isolated B⁰–Tl⁰ atom pair, lowest electronic state found, spin-unrestricted
functional: scalar-relativistic r2SCAN
net number of unpaired spins (0.5 Å apart): 0.00
net number of unpaired spins (0.6 Å apart): 2
net number of unpaired spins (0.7 Å apart): 2
net number of unpaired spins (0.8 Å apart): 2
net number of unpaired spins (0.9 Å apart): 2
net number of unpaired spins (1 Å apart): 2

an isolated pair of neutral V and Cs atoms, lowest electronic state found, spin-unrestricted
functional: scalar-relativistic LDA
remark: unlike r2SCAN's
net number of unpaired spins (2 Å apart): 4
net number of unpaired spins (2.8 Å apart): 4

isolated Xe⁰–Cs⁰ atom pair, lowest electronic state found, spin-unrestricted
functional: scalar-relativistic r2SCAN
net number of unpaired spins (0.35 Å apart): 3
net number of unpaired spins (0.4 Å apart): 1
net number of unpaired spins (0.45 Å apart): 1
net number of unpaired spins (0.5 Å apart): 1
net number of unpaired spins (0.6 Å apart): 3
net number of unpaired spins (0.7 Å apart): 1

isolated Be⁰–Ge⁰ atom pair, lowest electronic state found, spin-unrestricted
functional: scalar-relativistic r2SCAN
net number of unpaired spins (0.8 Å apart): 0.00
net number of unpaired spins (0.9 Å apart): 0.00
net number of unpaired spins (1 Å apart): 0.00
net number of unpaired spins (1.1 Å apart): 2
net number of unpaired spins (1.2 Å apart): 2
net number of unpaired spins (1.3 Å apart): 2

isolated Rh⁰–Sb⁰ atom pair, lowest electronic state found, spin-unrestricted
functional: scalar-relativistic ωB97M-V
remark: unlike r2SCAN's
net number of unpaired spins (0.5 Å apart): 6
net number of unpaired spins (0.6 Å apart): 2
net number of unpaired spins (1.5 Å apart): 2
net number of unpaired spins (2.2 Å apart): 2

an isolated pair of neutral Be and Ta atoms, lowest electronic state found, spin-unrestricted
functional: scalar-relativistic Hartree-Fock
remark: unlike r2SCAN's
net number of unpaired spins (0.35 Å apart): 3
net number of unpaired spins (1.5 Å apart): 7
net number of unpaired spins (1.6 Å apart): 7
net number of unpaired spins (1.8 Å apart): 3
net number of unpaired spins (2 Å apart): 3

isolated Rb⁰–Pb⁰ atom pair, lowest electronic state found, spin-unrestricted
functional: scalar-relativistic r2SCAN
net number of unpaired spins (2.4 Å apart): 3
net number of unpaired spins (2.6 Å apart): 3
net number of unpaired spins (2.8 Å apart): 3

isolated Ti⁰–Nb⁰ atom pair, lowest electronic state found, spin-unrestricted
functional: scalar-relativistic ωB97M-V
remark: unlike r2SCAN's
net number of unpaired spins (1.6 Å apart): 3

an isolated pair of neutral Rb and Ru atoms, lowest electronic state found, spin-unrestricted
functional: scalar-relativistic Hartree-Fock
remark: unlike r2SCAN's
net number of unpaired spins (0.35 Å apart): 3
net number of unpaired spins (2 Å apart): 3

an isolated pair of neutral F and Cd atoms, lowest electronic state found, spin-unrestricted
functional: scalar-relativistic LDA
remark: unlike r2SCAN's
net number of unpaired spins (0.25 Å apart): 1
net number of unpaired spins (0.3 Å apart): 1

an isolated pair of neutral Si and Sb atoms, lowest electronic state found, spin-unrestricted
functional: scalar-relativistic r2SCAN
net number of unpaired spins (0.25 Å apart): 1
net number of unpaired spins (0.3 Å apart): 1
net number of unpaired spins (0.35 Å apart): 1
net number of unpaired spins (0.45 Å apart): 3
net number of unpaired spins (0.5 Å apart): 1
net number of unpaired spins (0.6 Å apart): 1

isolated Li⁰–Mo⁰ atom pair, lowest electronic state found, spin-unrestricted
functional: scalar-relativistic r2SCAN
net number of unpaired spins (0.35 Å apart): 3
net number of unpaired spins (0.4 Å apart): 3
net number of unpaired spins (0.45 Å apart): 3
net number of unpaired spins (0.5 Å apart): 3
net number of unpaired spins (0.6 Å apart): 1
net number of unpaired spins (0.7 Å apart): 1

isolated Mg⁰–Ge⁰ atom pair, lowest electronic state found, spin-unrestricted
functional: scalar-relativistic CCSD(T)
remark: unlike r2SCAN's
net number of unpaired spins (0.9 Å apart): 0.00

isolated As⁰–Hf⁰ atom pair, lowest electronic state found, spin-unrestricted
functional: scalar-relativistic LDA
remark: unlike r2SCAN's
net number of unpaired spins (0.9 Å apart): 1

an isolated pair of neutral Ne and Cr atoms, lowest electronic state found, spin-unrestricted
functional: scalar-relativistic r2SCAN
remark: spin-contaminated, so the true ground state's may differ
net number of unpaired spins (1.5 Å apart): 4

isolated Rh⁰–Au⁰ atom pair, lowest electronic state found, spin-unrestricted
functional: scalar-relativistic r2SCAN
net number of unpaired spins (1.1 Å apart): 2
net number of unpaired spins (1.2 Å apart): 4
net number of unpaired spins (1.3 Å apart): 4
net number of unpaired spins (1.4 Å apart): 2
net number of unpaired spins (1.5 Å apart): 2
net number of unpaired spins (1.6 Å apart): 2

an isolated pair of neutral H and In atoms, lowest electronic state found, spin-unrestricted
functional: scalar-relativistic r2SCAN
net number of unpaired spins (0.6 Å apart): 2
net number of unpaired spins (0.7 Å apart): 2
net number of unpaired spins (0.8 Å apart): 2
net number of unpaired spins (0.9 Å apart): 0.00
net number of unpaired spins (1 Å apart): 0.00
net number of unpaired spins (1.1 Å apart): 0.00

isolated Ca⁰–Mo⁰ atom pair, lowest electronic state found, spin-unrestricted
functional: scalar-relativistic Hartree-Fock
remark: unlike r2SCAN's
net number of unpaired spins (2.2 Å apart): 6
net number of unpaired spins (2.4 Å apart): 6

isolated La⁰–Bi⁰ atom pair, lowest electronic state found, spin-unrestricted
functional: scalar-relativistic r2SCAN
remark: spin-contaminated, so the true ground state's may differ
net number of unpaired spins (0.7 Å apart): 2

isolated Zr⁰–Mo⁰ atom pair, lowest electronic state found, spin-unrestricted
functional: scalar-relativistic Hartree-Fock
remark: unlike r2SCAN's
net number of unpaired spins (0.4 Å apart): 2
net number of unpaired spins (0.6 Å apart): 2
net number of unpaired spins (1.5 Å apart): 2
net number of unpaired spins (1.6 Å apart): 2

isolated Ag⁰–Au⁰ atom pair, lowest electronic state found, spin-unrestricted
functional: scalar-relativistic r2SCAN
net number of unpaired spins (0.4 Å apart): 2
net number of unpaired spins (0.45 Å apart): 2
net number of unpaired spins (0.5 Å apart): 2
net number of unpaired spins (0.6 Å apart): 0.00
net number of unpaired spins (0.7 Å apart): 0.00
net number of unpaired spins (0.8 Å apart): 0.00

an isolated pair of neutral Cu and La atoms, lowest electronic state found, spin-unrestricted
functional: scalar-relativistic r2SCAN
net number of unpaired spins (0.45 Å apart): 4
net number of unpaired spins (0.5 Å apart): 4
net number of unpaired spins (0.6 Å apart): 4
net number of unpaired spins (0.7 Å apart): 2
net number of unpaired spins (0.8 Å apart): 2
net number of unpaired spins (0.9 Å apart): 2

an isolated pair of neutral Ti and Pb atoms, lowest electronic state found, spin-unrestricted
functional: scalar-relativistic MP2
remark: less sure, as one determinant describes the pair poorly; unlike r2SCAN's
net number of unpaired spins (1.6 Å apart): 0.00

isolated Ar⁰–Bi⁰ atom pair, lowest electronic state found, spin-unrestricted
functional: scalar-relativistic r2SCAN
net number of unpaired spins (2.2 Å apart): 1
net number of unpaired spins (2.4 Å apart): 1
net number of unpaired spins (2.6 Å apart): 3
net number of unpaired spins (2.8 Å apart): 3
net number of unpaired spins (3 Å apart): 3
net number of unpaired spins (3.25 Å apart): 3

an isolated pair of neutral Co and Sn atoms, lowest electronic state found, spin-unrestricted
functional: scalar-relativistic r2SCAN
net number of unpaired spins (0.7 Å apart): 3
net number of unpaired spins (0.8 Å apart): 3
net number of unpaired spins (0.9 Å apart): 3
net number of unpaired spins (1 Å apart): 3
net number of unpaired spins (1.1 Å apart): 3
net number of unpaired spins (1.2 Å apart): 1

an isolated pair of neutral B atoms, lowest electronic state found, spin-unrestricted
functional: scalar-relativistic LDA
remark: unlike r2SCAN's
net number of unpaired spins (1 Å apart): 2

isolated N⁰–Ir⁰ atom pair, lowest electronic state found, spin-unrestricted
functional: scalar-relativistic r2SCAN
net number of unpaired spins (0.5 Å apart): 2
net number of unpaired spins (0.6 Å apart): 2
net number of unpaired spins (0.7 Å apart): 0.00
net number of unpaired spins (0.8 Å apart): 0.00
net number of unpaired spins (0.9 Å apart): 0.00
net number of unpaired spins (1 Å apart): 0.00

isolated Te⁰–I⁰ atom pair, lowest electronic state found, spin-unrestricted
functional: scalar-relativistic LDA
remark: unlike r2SCAN's
net number of unpaired spins (0.35 Å apart): 1
net number of unpaired spins (0.7 Å apart): 1
net number of unpaired spins (0.9 Å apart): 3

an isolated pair of neutral Si and In atoms, lowest electronic state found, spin-unrestricted
functional: scalar-relativistic Hartree-Fock
remark: unlike r2SCAN's
net number of unpaired spins (0.3 Å apart): 1
net number of unpaired spins (1.8 Å apart): 3

isolated In⁰–Au⁰ atom pair, lowest electronic state found, spin-unrestricted
functional: scalar-relativistic r2SCAN
net number of unpaired spins (1.6 Å apart): 0.00
net number of unpaired spins (1.8 Å apart): 0.00
net number of unpaired spins (2 Å apart): 0.00
net number of unpaired spins (2.2 Å apart): 0.00
net number of unpaired spins (2.4 Å apart): 0.00

isolated Kr⁰–Re⁰ atom pair, lowest electronic state found, spin-unrestricted
functional: scalar-relativistic r2SCAN
net number of unpaired spins (2.4 Å apart): 5
net number of unpaired spins (2.6 Å apart): 5
net number of unpaired spins (2.8 Å apart): 5
net number of unpaired spins (3 Å apart): 5
net number of unpaired spins (3.25 Å apart): 5
net number of unpaired spins (3.5 Å apart): 5

an isolated pair of neutral Mg and Sb atoms, lowest electronic state found, spin-unrestricted
functional: scalar-relativistic r2SCAN
net number of unpaired spins (1.2 Å apart): 1
net number of unpaired spins (1.3 Å apart): 1
net number of unpaired spins (1.4 Å apart): 1
net number of unpaired spins (1.5 Å apart): 1
net number of unpaired spins (1.6 Å apart): 1
net number of unpaired spins (1.8 Å apart): 1